formula & system & method & nearest-neighbor B-Se distance (charge state +5) [Å] & displacement of B from the lattice site in charge state +5 [Å] & nearest-neighbor B-Se distance (charge state +3) [Å] & displacement of B from the lattice site in charge state +3 [Å] & nearest-neighbor B-Se distance (charge state +1) [Å] & displacement of B from the lattice site in charge state +1 [Å] \\
\hline
antimonselite (Sb2Se3) & B incorporated on the Se sublattice, 4c Wyckoff site, 5 Sb neighbors, mean distance 3.00 Å & DD-RSH-CAM & 1.91 & 3.20 & 2.03 & 2.52 & 2.02 & 2.94 \\